{"compound": "CuSn3O4", "space_group": "P4mm", "system": "+4.5% biaxial strain in the (100) plane, other dimensions held", "method": "LDA", "remark": "doubtful", "E_strain [meV per atom]": 21.14}